First-principles data

At the LDA (VWN) level, MgPb₄SSe₄ (I4/m, No. 87) (+1% biaxial strain in the (001) plane) shows a theoretical E_g of 0.77 eV.

At the r²SCAN level, Ba₂IrC₆ (Fm-3m, No. 225) shows an electronic DOS in a window of about ±0.2 eV centered on the Fermi energy of 0.912 states/eV per atom.

At the rev-vdW-DF2 level, Hf₃PtS₄Te₄ (P2/m, No. 10) (+3% biaxial strain in the (100) plane) shows a volume of 26.7 Å³ per atom.

According to LDA (VWN), VBiO₃ (Pm-3m, No. 221) (on the lattice of AlBiO3) has a net spin moment of 0.00 μB/atom.

At the PBEsol level, MAX-phase V₂GaC (+1.2% biaxial strain in the (10-10) plane) shows a volume of 11.8 Å³ per atom.

At the TASK level, C14H8Se2 (P21/c) (+1% biaxial strain in the (100) plane) (remark: doubtful) shows a hole effective mass m_h* harmonically averaged over directions of 3.241 mₑ.

At the LDA level, YLuTi₂O₆ (P-3m1, No. 164) shows a theoretical E_g of 0.00 eV.

According to r²SCAN, AuAgPd₂In (R3m, No. 160) (on the lattice of AuAgCu2In) has an average nearest-neighbor distance of 2.712 Å and an average distance from the Pd site to its 12 nearest neighbors of 2.852 Å.

According to WC, ordered Hg₀.₆Mg₀.₄Te (R-3m, No. 166) (remark: doubtful: the k-mesh, or the interpolation on it, may be too coarse) has an electronic DOS in a window of about ±0.2 eV centered on the Fermi energy of 0.415 states/eV per atom.

According to HSE06+D3(BJ), oxammite (C₂H₁₀N₂O₅) (at 4 GPa) has a theoretical direct band gap of 5.020 eV.

According to PBEsol, Na2MgCl2Br2 (Cmmm) has a bulk modulus of 18 GPa.

According to r²SCAN, Pd6Ag2B (Fm-3m) has an E_f of -0.19 eV per atom.